DFT results

With HSE, we obtain for Sr4In3AuN4 (I4mm, #107) (remark: doubtful: it includes the strain energy of another functional's geometry) an energy relative to the composition-weighted average of SrInN and SrAuN in their P4/nmm forms of -24.85 meV atom⁻¹.